Simulation summary

RPBE predicts that the (41-53) twin boundary in TaN of WC structure type (remark: not checked against measurements; a lower structure may exist) has an excess energy of the grain boundary per unit area of 2.585 J/m^2.
HSE gives the Σ17 (530)[001] symmetric tilt grain boundary in diamond-cubic Ge (remark: not checked against measurements) an excess energy of the grain boundary per unit area of 0.562 J/m^2.